Calculated properties

| Compound | Symmetry | System | Functional | Remark | Result |
|---|---|---|---|---|---|
| Na6ZnS4 | P63mc, No. 186 | - | r2SCAN+rVV10 | - | volume 21.1 Å³ per atom |
| Zr3NbC2N2 | R-3m | (01-18) surface | r²SCAN | on (01−18), with the saddle 0.26 eV below the gas | barrier to splitting gaseous NH3 in r2SCAN 0.00 eV |